With PBEsol+DMFT, we obtain for Fe5CoNi2 in I4/mmm a largest local d moment surviving at long times in the paramagnet of 1.707 μB, an instantaneous d-shell moment (maximum over sites) of 2.334 μB and a QP mass enhancement of 3.500. Calculations on Mg2Sc2Ti in I4/mmm with PBEsol+DMFT yield a largest local d moment surviving at long times in the paramagnet of 0.257 μB, an instantaneous d-shell moment (maximum over sites) of 1.709 μB and a QP mass enhancement of 1.105. With PBEsol+DMFT, we obtain for WCoNi2Ge2 in P4mm a largest local d moment surviving at long times in the paramagnet of 0.745 μB, an instantaneous d-shell moment (maximum over sites) of 1.554 μB and a QP mass enhancement of 1.687. With PBEsol+DMFT, we obtain for MnFe2PtNi2 in P4mm (+1% equibiaxial strain in (001)) a largest local d moment surviving at long times in the paramagnet of 3.449 μB and an instantaneous d-shell moment (maximum over sites) of 3.628 μB. Calculations on VW3S4Se4 in Imm2 with PBEsol+DMFT yield a largest local d moment surviving at long times in the paramagnet of 0.298 μB, an instantaneous d-shell moment (maximum over sites) of 1.822 μB and a QP mass enhancement of 1.169. With PBEsol+DMFT, we obtain for FeCo2Ni2Pt in Amm2 (Amm2 atomic arrangement with 71% mixed pairs) a largest local d moment surviving at long times in the paramagnet of 2.527 μB and an instantaneous d-shell moment (maximum over sites) of 2.766 μB. Calculations on CsNbCl3 in P63/mmc with PBEsol+DMFT yield a largest local d moment surviving at long times in the paramagnet of 0.514 μB, an instantaneous d-shell moment (maximum over sites) of 1.713 μB and a QP mass enhancement of 1.514. Calculations on CoPt2Cu2 in P-3m1 (-1.2% uniaxial strain along [0001]) with PBEsol+DMFT yield a largest local d moment surviving at long times in the paramagnet of 1.493 μB, an instantaneous d-shell moment (maximum over sites) of 1.833 μB and a QP mass enhancement of 3.465. With PBEsol+DMFT, we obtain for TaVIr2 in P4/mmm (P4/mmm atomic arrangement with 0% mixed pairs) a largest local d moment surviving at long times in the paramagnet of 0.380 μB, an instantaneous d-shell moment (maximum over sites) of 1.879 μB and a QP mass enhancement of 1.219. With PBEsol+DMFT, we obtain for PtPdHgIn in Pmmm (under an applied pressure of 12 GPa) a largest local d moment surviving at long times in the paramagnet of 0.015 μB, an instantaneous d-shell moment (maximum over sites) of 0.631 μB and a QP mass enhancement of 1.007. Calculations on VNi3Se4 in P-43m with PBEsol+DMFT yield a largest local d moment surviving at long times in the paramagnet of 0.271 μB, an instantaneous d-shell moment (maximum over sites) of 1.832 μB and a QP mass enhancement of 1.651. Calculations on LiFe2B2 in I4/mmm (keeping the MgFe2B2 lattice) with PBEsol+DMFT yield a largest local d moment surviving at long times in the paramagnet of 0.954 μB, an instantaneous d-shell moment (maximum over sites) of 1.957 μB and a QP mass enhancement of 2.398.